DFT results

Compound  Space group  System  Method  Remark  Result
α-cristobalite SiO2(101) with 4.9 single silanols per nm²  -  O atom (in Cl2HO3Si; bonded to 2 O) of the adsorbed product of the step O-SiHCl2* + O3 → O-SiCl2(OOOH)* (earlier: SiHCl3 binds at O-H and loses Cl as HCl), coverage 0.61 per nm²  r2SCAN+rVV10  the product may have lower forms  lower end of the O–O bond-length range 1.40 angstrom; longest O–O bond length 1.48 angstrom; perpendicular height above the outermost heavy atom of the adsorbate-free substrate 2.2 angstrom
monoclinic HfO2  -  Ti dopant on a Hf site paired with a C dopant on an O site, charge +1, spin 1/2, on the O site with 3 Hf at a mean 2.08 Å, about C1 symmetry, nucleus: Ti with 1 C at 1.96 Å and 6 O at 1.99 to 2.23 Å, part of the defect, 1.96 Å from the atom with the most spin  HSE06 hybrid DFT  transition-metal guests' couplings missed their lab check; this charge is never the stable one; much of the isotropic part may be the PAW potential's error; the orbital term is left out, and may be large  ⁴⁷Ti principal hyperfine coupling constant (smallest in magnitude) 1.57 MHz; ⁴⁷Ti hyperfine matrix eigenvalue with the second-largest absolute value -1.99 MHz; ⁴⁷Ti principal hyperfine coupling constant (largest in magnitude) 7.44 MHz; core-polarization contribution to the ⁴⁷Ti isotropic hyperfine coupling 3.97 MHz
diamond cubic Si  -  native Si interstitial paired with a B substitutional, total magnetization (μB): 0 for q = +1, 1 for q = 0  HISS  one charge is never the lowest (negative U); the carrier changes its orbital on the way; such barriers missed their lab check, and real ones can be far lower  classical hole capture barrier at charge 0 from the configuration coordinate diagram 0.36 eV
4H-SiC  P63mc  Mg on Si's site next to vanadium (V, which isn't a vacancy) on Si's site, 4H polytype, charge -2, spin 1/2, on the quasi-cubic site of Si and the quasi-cubic site of Si, about C1 symmetry, nucleus: Si with 4 C at 1.81 to 1.90 Å, 3.1 Å from the atom with the most spin  PBEsol on HSE06 geometries  -  Voronoi atomic spin population ρ 0.009 electrons
α-Al2O3  R-3c  Cl on O's site next to F on O's site, charge -2, atom: F with 3 Al at 1.78 to 2.25 Å and 2 O at 2.09 to 2.17 Å, part of the defect  r2SCAN meta-GGA  leaves out electrons in basins with no nucleus  ground-state partial charge on fluorine from Bader analysis -0.95 e
a 2-atom Mn cluster on Mo(110), with half a layer of O in threefold hollows (2×1)  -  lowest form found, including any reaction with the surface  r2SCAN+rVV10  it reacts with the surface, and a lower structure may well be missing  d_min(Mn-Mn) in the cluster 2.59 angstrom; d_min(O_surf) 2.00 angstrom; Q_Bader of the cluster 1.29 e; net Hirshfeld spin moment of the cluster 0.4 Bohr magnetons; adhesion energy from a single-point free-cluster reference at the supported geometry (positive if bound) 5.37 eV
hexagonal GaN  -  Li dopant on a Ga site paired with an Al dopant on a Ga site, total magnetization (μB): 3 for q = +1, 2 for q = 0  HISS  the same atoms are lower as another defect; the spin is unsure; from an extrapolated curve; such barriers missed their lab check, and real ones can be far lower  classical electron capture barrier at charge +1 from the configuration coordinate diagram 2.35 eV
LaAlO3 (amorphous)  -  reaction Al-O + H2 → Al-H + H-O of one molecule with one Al-O bond, lowest obtained in a survey of bonds of the same type  PBE0-D3(BJ) on r2SCAN+rVV10 geometries  the same calculation in r2SCAN+rVV10 missed its lab check on reaction energies; a learned potential made the glass; the search is unsure in glasses with a metal; the attacked bond doesn't fully break  Δ_rE relative to the infinitely separated molecule and glass, negative if exoergic -0.22 eV
Ru(acac)2(CO)2 adsorbed on Ru(10-15) precovered with 1.2 acac per nm²  -  1.69 nm² cell, acac: acetylacetonate  rev-vdW-DF2  -  net atoms-in-molecules (AIM) charge of the adsorbate -1.47 e; Δφ on adsorption -0.07 eV; harmonic ν_max of the adsorbate 3080 cm-1
bixbyite In2O3  Ia-3  Rh on In's site, charge +2, spin 1, on the In site with 6 O at a mean 2.18 Å, about Ci symmetry, nucleus: In with 6 O at 2.12 to 2.28 Å, 3.35 Å from the atom with the most spin, mean of 2 alike  HSE06 hybrid DFT  the isotropic part lacks core polarization  isotropic part of the ¹¹⁵In hyperfine interaction -4.73 MHz; axial hyperfine parameter b for indium-115 (with A∥ = a + 2b) 0.35 MHz
hexagonal La2O3  -  Cu dopant on a La site, charge -1, spin 1/2, about Cs symmetry, nucleus: La with 7 O at 2.34 to 2.94 Å, 5.01 Å from the atom with the most spin  HSE06 hybrid DFT  hardly checked against measurements for such a metal; the isotropic part lacks core polarization  smallest-magnitude principal value of the ¹³⁹La hyperfine tensor 4.80 MHz; ¹³⁹La A-tensor principal component (intermediate in magnitude) 4.86 MHz; principal ¹³⁹La hyperfine coupling of largest magnitude 11.5 MHz
amorphous oxide with a metal composition of In:Ga:Zn = 3:2:1  -  Zn atom (bonded to 4 O at 1.92 to 1.96 Å), quenched, defect-free, sample ID 7  HSE06 on r2SCAN geometries  such values missed their lab check; a learned potential made the glass  ⁶⁷Zn C_Q 7.9 MHz
hydroxylated anatase TiO2(001) with 4.7×10¹⁴ cm⁻² terminal OH groups  -  reaction OH* + H2O2 → OOH* + H2O (surface group's replacement), 1.28 nm² supercell  rev-vdW-DF2//r2SCAN+rVV10  not checked against measurements  adsorption energy of the reactant before it reacts (negative values mean binding) -0.81 eV; reaction energy after desorption of the gaseous product, relative to the separated reactants 0.00 eV; energy of reaction from isolated reactants to isolated products, at the best site identified -0.28 eV; reaction energy from separated reactants to adsorbed products, before desorption -0.52 eV; E_des (product) 0.52 eV